First-principles data

exchange reaction NbCl$_{5}$(g) + GeH$_{4}$(g) → NbHCl$_{4}$(g) + GeH$_{3}$Cl(g) | transition-state theory with Eckart tunneling on CCSD(T)//ωB97X-D3(BJ) (remark: not checked against measurements; its basis overbinds saddles with such heavy atoms, so the barrier is probably too low) | log10 rate constant (cm3 molecule-1 s-1, 100 °C, high-P limit): -25.7 | log10 rate constant (cm3 molecule-1 s-1, 200 °C, high-P limit): -23.0 | log10 rate constant (cm3 molecule-1 s-1, 300 °C, high-P limit): -21.2 | log10 rate constant (cm3 molecule-1 s-1, 400 °C, high-P limit): -19.9
freestanding (100)-oriented ZrO$_{2}$ thin film 6 cation layers thick, cut from the ferroelectric orthorhombic Pca2_1 phase, polar axis c, 1×2 cell, bare, doped with 1 Ta for Zr and 1 N for O per 51 Å² cell, dopants in the middle layers | r2SCAN+rVV10 (remark: not checked against measurements; the doped film is only metastable) | average bond-vector distortion on doping, cation layer 1 from the surface, two-face average: 0.03 Å | average bond-vector distortion on doping, cation layer 2 from the surface, two-face average: 0.07 Å | average bond-vector distortion on doping, cation layer 3 from the surface, two-face average: 0.10 Å
solid Re(C9H18N)O3 (C9H18N has SMILES CC1(C)CCCC(C)(C)[N-]1), molecular crystal, space group Pnma, Z = 4 | rev-vdW-DF2 (remark: this method missed its lab check on differences between like compounds; probably too high, as the crystal has no thermal expansion or disorder) | molar sublimation entropy Δ_subS_m(298 K, 1 bar): 212 J/(mol K)
N$_{2}$O* → NO* + N* on Ru(0001) precovered with 5.9 CH$_{3}$/nm², in-plane cell area 1.02 nm² | harmonic transition-state theory on r2SCAN+rVV10//rev-vdW-DF2 (remark: the same calculation in rev-vdW-DF2 missed its lab check on clean surfaces' barriers) | log10 of the forward rate constant in s⁻¹ at 200 °C: 10.3 | log10 of the forward rate constant in s⁻¹ at 300 °C: 10.6 | log10 of the forward rate constant in s⁻¹ at 400 °C: 10.9 | log10(k$_{rev}$/s⁻¹) at 300 °C, per site at unit coverages: -7.8 | log10 of the reactive sticking probability at 300 °C, assuming no blocking by the layer: 0.0
nitrogen on the oxygen site near the interface of a-HfO$_{2}$ on a-SiO$_{2}$, at a depth of 0.7 Å in amorphous HfO$_{2}$ from interface 1, with 1 Hf and 1 Si nearest neighbors | HISS (remark: one site in one model; not converged with the cell's size; the same calculation in HSE06 missed its lab check) | thermodynamic transition level ε(+2/+1) relative to the valence band maximum of amorphous HfO$_{2}$: 1.46 eV
Si$_{46}$N$_{32}$C$_{26}$H$_{28}$ model of a-SiCN:H at 21 at% H, reaction Si-H + HCl → Si-Cl + H2 of one molecule with one Si-H bond, lowest identified by screening such bonds | r2SCAN on r2SCAN+rVV10 geometries (remark: barely checked against measurements; the glass is a bond-switching model; this glass's gap and easiest reactions may be those of defects; probably about 0.2 eV too low, to judge by coupled cluster on molecules) | TS energy (relative to the isolated molecule and bare glass): 1.09 eV
first transition state in the aqueous cleavage of the Si-O bond of Si(NH2)3-OSiH3 (a cluster model of silicon oxynitride) by HF2⁻ with NH4⁺, 3 further explicit waters, etchant at 1 mol/L, its parts already together, associative path; at this point: Si-F forms | ωB97M-V/SMD//B3LYP-D4 | Si-O WBO (bond to leaving group): 0.70 | IAO atomic charge at the Si centre: 1.81 e | IAO charge on the leaving O: -1.02 e | Wiberg index of the developing Si···F bond: 0.13
Al$_{2}$Cu (No. 140), randomly distributed W_Al substitutional defects, mean over directions with stationary atoms, defect-to-lattice-site ratio 6.2:100, or 9% of the aluminum positions | LDA + Kubo-Greenwood on PBEsol geometries | ρ$_{0}$: 85.3 uOhm cm | specific residual resistivity of the defects ρ$_{0}$/c: 14 μΩ cm per % of sites
SiH$_{3}$I(ads) → SiH$_{3}$(ads) + I(ads) on Si-terminated Mo$_{5}$Si$_{3}$(110) | harmonic transition-state theory on optB88-vdW//rev-vdW-DF2 (remark: the same calculation in rev-vdW-DF2 missed its lab check on barriers; it probably has a faster way to split; only an estimate, as no saddle converged) | log10 of the forward rate constant in s⁻¹ at 200 °C: 8.8 | log10 of the forward rate constant in s⁻¹ at 300 °C: 9.4 | log10 of the forward rate constant in s⁻¹ at 400 °C: 9.8 | log10(k$_{rev}$/s⁻¹) at 300 °C, per site at unit coverages: -1.6 | log10 of the reaction probability per incident gas molecule at 300 °C: 0.0
tetragonal (P42/nmc) Hf$_{0.5}$Zr$_{0.5}$O$_{2}$ co-doped with 6.25 at.% Ga and 6.25 at.% P (cation basis), fully relaxed, single Hf$_{14}$Zr$_{14}$Ga$_{2}$P$_{2}$O$_{64}$ SQS | r2SCAN+rVV10 (remark: the tetragonal cell is distorted, and is tetragonal only on average) | effective coordination number of Ga: 4.9 | average bond distance of Ga to its bonded neighbors: 1.934 Å | effective coordination number of Hf: 6.3 | average bond distance of Hf to its bonded neighbors: 2.117 Å | effective coordination number of Zr: 6.6 | average bond distance of Zr to its bonded neighbors: 2.143 Å
MoO$_{2}$I$_{2}$* → MoO$_{2}$I* + I* on Mo(110) precovered with 10.7 CO/nm², in-plane cell area 1.12 nm² | rev-vdW-DF2 (remark: this method missed its lab check on clean surfaces' barriers; the barrier may be too high, as the path starts above the reactants' lowest state; the saddle has no imaginary mode on a rigid slab; the layer rearranges into a higher form than its reference, and a lower one may exist) | transition-state energy relative to the gas-phase reactant: -0.44 eV | change in transition-state energy from the clean surface, with both energies relative to the gas: 5.49 eV
zinc-blende GaAs (F-43m), C on As's site next to Si on Ga's site, charge 0, C3v symmetry, atom: the defect's C, with 1 Si and 3 Ga as neighbours | DFT-r2SCAN | highest local vibrational mode (LVM) frequency with only this atom allowed to move: 593 cm^-1 | ν̃_E (intermediate-stiffness axis, all other atoms fixed): 501 cm^-1 | lowest principal Einstein frequency of the atom with the rest of the lattice held fixed: 501 cm^-1
bilayer of H-WSeTe (Te-W-Se from the bottom) on H-WSeTe (Se-W-Te from the bottom) in AbA CbC stacking, registry given bottom first, anions in caps | optB86b-vdW (remark: not checked against measurements) | interlayer shear mode frequency in the rigid-layer approximation: 5.9 cm^-1 | rigid-layer breathing mode frequency: 20.9 cm^-1
Ni2Al3 (P-3m1), Sc on Al's site, the lowest of the inequivalent sites, rich limits set by the pure elements or spontaneous vacancies, ignoring other compounds | PBEsol on r2SCAN geometries (remark: not checked against measurements) | solution energy of Sc under Ni-rich conditions, relative to bulk Sc: -0.35 eV | solution energy of Sc under Al-rich conditions, relative to bulk Sc: 0.69 eV
fully NH-covered TiN(111), with NH on the N sites that continue the bulk lattice, surface N atom (bonded to 2 H and 3 Ti; donating 2 H bonds to O; 0.1 Å above the adsorbate-free surface's top heavy atom) beside reacted MeSO3H (split into CH3O3S (with no bond to the surface) and H (on N)), θ = 1.08 nm⁻² | r2SCAN ΔSCF on r2SCAN+rVV10 geometries (remark: its lab check passed, but had no case like this; an idealized termination; other products may be lower) | N 1s binding energy (referenced to the Fermi level, calibrated to one measured line): 397.69 eV | N 1s CLS relative to the substrate component: 0.47 eV | N 1s initial-state shift vs. the substrate line: -0.62 eV | final-state term of ΔE$_{B}$(N 1s) relative to the substrate peak: 1.09 eV
Cu(111) (clean surface), C atom (bonded to 2 H, N and C; one of 4 alike) of intact adsorbed Hf(NEtMe)4, θ = 0.67 nm⁻² | r2SCAN on r2SCAN+rVV10 geometries | ground-state QTAIM charge of C: 0.37 e | Bader atomic charge q(C) in the core-hole final state, hole charge counted: -0.74 e | Bader electrons gained by the adsorbate upon core-hole creation (overestimates the charge transfer): 0.43 | spread of initial-state C 1s binding-energy shifts over like sites (maximum minus minimum): 0.36 eV
indium gallium oxide (amorphous, 2 In per 1 Ga), nearest metal to an H on metal at an O vacancy holding one H (charge +1) | r2SCAN ΔSCF (remark: not checked against measurements; a learned potential made the glass; some sites include a lasting rearrangement of the glass) | dispersion (1 s.d.) of indium 3d core-level shifts among the 10 such sites occupied by indium: 0.24 eV
gaseous CH2NMe2, name: dimethylaminomethyl radical | binary-encounter-Bethe (BEB) theory on G0W0 levels//ωB97X-D3(BJ) (remark: not checked against measurements) | total electron-impact ionization cross section Q$_{ion}$(50 eV): 10.9 Å² | total electron-impact ionization cross section Q$_{ion}$(70 eV): 11.5 Å² | total electron-impact ionization cross section Q$_{ion}$(100 eV): 11.2 Å² | total electron-impact ionization cross section Q$_{ion}$(200 eV): 8.82 Å² | total electron-impact ionization cross section Q$_{ion}$(500 eV): 5.15 Å² | total electron-impact ionization cross section Q$_{ion}$(1000 eV): 3.11 Å²
monoclinic P21/c ZrO$_{2}$ doped with 6.25% Ce on the cation sites, +3% biaxial strain relative to the polar phase's (001) plane, lowest-energy orientation for this phase, one Zr$_{30}$Ce$_{2}$O$_{64}$ SQS cell | r2SCAN+rVV10 | average bond distance of Ce to its bonded neighbors: 2.259 Å
hydroxylated α-cristobalite SiO$_{2}$(101) (single silanols, 4.9 OH/nm²), band of the Si-O stretch of O bonded to Hf and Si (mixed with the Hf-O stretch of O bonded to Hf and Si; one mode per cell) at the reacting site after the step O-HfBr3* + H2S → O-HfBr2(SH)* + HBr (earlier: HfBr4 binds at O-H and loses Br as HBr), in-plane cell area of 1.6 nm² | DFT-PBEsol (remark: not checked against measurements; the product may have lower forms; rough, from few k-points) | IR intensity per cell summed over both in-plane directions: 170 km/mol
ordered Mg$_{0.25}$Zn$_{0.75}$Se (No. 215), Ge dopant on a Mg site ($\mathrm{Ge_{Mg}}$), ordered phase of the alloy | DD-RSH-CAM (remark: a charge may not be stable) | zero-phonon line energy E$_{ZPL}$ for capture of a hole by the defect with charge +1: 1.78 eV | Franck-Condon shift d$_{FC}$ for capture of a hole by a center of charge +1: 0.69 eV | mean phonon energy ħω for hole capture at q = +1: 22 meV | lower limit of the Huang-Rhys parameter for hole capture at q = +1: 31.2 | classical energy barrier for hole capture by multiphonon emission at charge +1: 0.43 eV | emission peak energy for radiative hole capture in charge state +1: 1.09 eV
indium zinc oxide (amorphous, 5 In per 1 Zn), O atom (bonded to 2 In and 2 Zn; 3.02 Å from the defect) at interstitial H (charge +1; as a hydroxyl; nearest metals Zn at 2.5 Å, Zn at 2.5 Å, In at 2.7 Å, In at 2.7 Å and In at 2.8 Å) | LAK on r2SCAN geometries (remark: such values missed their lab check; a learned potential made the glass; the sign means little, as η is near 1) | electric quadrupole coupling constant C_Q of the O-17 nucleus: -1.75 MHz
single Hf adatom at a triangular-microfacet step edge (B step) on the (111) face of Ir | transition-state theory on RPBE with r2SCAN+rVV10's prefactor (remark: the same calculation in r2SCAN+rVV10 missed its lab check on barriers) | hop frequency per pathway for crossing the descending step at 25 °C: 0.014 s⁻¹ | hop frequency per pathway for crossing the descending step at 100 °C: 10 s⁻¹ | hop frequency per pathway for crossing the descending step at 250 °C: 17000 s⁻¹ | hop frequency per pathway for crossing the descending step at 400 °C: 1.1e+06 s⁻¹
SiC (No. 216), lithium interstitial at the Si-core 90-degree Shockley partial, Burgers vector 1/6⟨112⟩, line along ⟨110⟩, glide plane (111), core structure: glide set, with the double-period reconstruction, one defect per 12.3 Å of line | HSE06 on r2SCAN geometries (remark: the same calculation in r2SCAN missed its lab check in Si) | binding energy to the dislocation in charge state +1 (positive = attractive): 0.48 eV
*RhCl(CO)$_{2}$ → *Rh(CO)$_{2}$ + *Cl on Rh(211) predosed with oxygen to 7.5 atoms nm⁻², in-plane cell area 1.07 nm² | rev-vdW-DF2 (remark: this method missed its lab check on clean surfaces' barriers; the barrier may be too high, as the path starts above the reactants' lowest state; the layer rearranges into a higher form than its reference, and a lower one may exist) | transition-state energy relative to the gas-phase reactant: -2.53 eV
V_O + S near the interface of a-SiO$_{2}$ on a-InGaZnO$_{4}$, within non-crystalline SiO$_{2}$, 5.6 Å from interface no. 1 | HISS (remark: one site in one model; not checked against measurements) | binding energy of S relative to a free S atom (positive if bound), charge state +1 before and after binding: 3.52 eV | binding energy of S relative to a free S atom (positive if bound), charge state 0 before and after binding: 4.77 eV
alpha-Bi$_{2}$Se$_{3}$, Cr dopant on a Bi site ($\mathrm{Cr_{Bi}}$) | r2SCAN+rVV10 with HSE06 band edges (remark: a further charge may be stable; this method missed its lab check) | only thermodynamically stable charge state: 0.00 e
alpha-Al$_{2}$O$_{3}$ (No. 167), Na dopant on an Al site ($\mathrm{Na_{Al}}$), charge +1, spin 3/2, about C3 symmetry, nucleus: Al with 6 O at 1.78 to 2.03 Å, 1.96 Å from the atom with the most spin, mean of 3 alike | r2SCAN on HSE06 geometries (remark: the ground state is unsure; the isotropic part lacks core polarization) | ²⁷Al Fermi contact coupling A$_{iso}$: -4.89 MHz | ²⁷Al anisotropic hyperfine constant b (A∥ = a + 2b): 0.25 MHz
iodine replacing one silicon atom 4.6 Å beneath the C54-phase TiSi$_{2}$(131) surface terminated by silicon and titanium, cell edges a₀ < b₀ < c₀ | rev-vdW-DF2 | I z-coordinate relative to the top atoms of the clean slab (positive towards vacuum): -4.46 Å | displacement Δr of I from its nominal lattice site: 0.12 Å | closest iodine–titanium contact distance: 2.61 Å | closest iodine–silicon contact distance: 2.84 Å | Bader charge of the iodine atom: -0.63 e | maximum host-atom displacement Δr$_{max}$: 0.48 Å
diffusion of the interstitial C along the coincidence interface of Al3Sc(111) with two sheets of graphene, 3:16 interface supercell, layers twisted by 30°, graphene lattice strained 1.8% and 1.8% | r2SCAN+rVV10 (remark: the same calculation in r2SCAN missed its lab check; an idealized interface) | activation energy for migration along [10$\bar{1}$]: 1.42 eV | activation energy for migration along [$\bar{1}$2$\bar{1}$]: 1.42 eV | lowest-direction migration energy relative to bulk: -0.54 eV | migration barrier in the easiest direction minus the bulk's, plus the segregation energy: -1.18 eV
amorphous-phase In$_{2}$O$_{3}$, O atom (bonded to 4 In; 3.27 Å from the defect) at interstitial H (charge -1; as a hydroxyl; nearest metals In at 2.6 Å, In at 2.7 Å, In at 2.7 Å, In at 2.8 Å and In at 2.9 Å) | LAK on r2SCAN geometries (remark: such values missed their lab check; a learned potential made the glass; it may ionize in a larger cell; metals trap two of the electrons, and in HSE06 such forms are almost never as stable as charge +1; includes a lasting rearrangement of the glass) | electric quadrupole coupling constant C_Q of the O-17 nucleus: -3.16 MHz
indium zinc oxide (amorphous, 1 In per 5 Zn), O atom (of a hydroxyl; neighbours Zn at 2.04 Å (which has 4 O), Zn at 2.13 Å (4 O), Zn at 2.17 Å (5 O); H at 0.975 Å; 0.97 Å from the defect) at interstitial H (charge +1; as a hydroxyl; nearest metals Zn at 2.4 Å, Zn at 2.4 Å, Zn at 2.5 Å, Zn at 2.8 Å and Zn at 2.8 Å) | r2SCAN ΔSCF (remark: a learned potential made the glass; without the cell's charged background, about 0.2 eV higher per unit of positive charge) | O 1s chemical shift in binding energy, referenced to the average of all O sites in the defect-free film: 1.64 eV